{"formula": "HfN", "sg": "P63/mmc", "xc": "PBEsol", "shear modulus [GPa]": 173, "Young's modulus [GPa]": 431, "experiment": "HfN (Fm-3m): shear modulus 141 GPa (isotropic average); HfN (fcc, Fm-3m): Young's modulus 530 GPa"}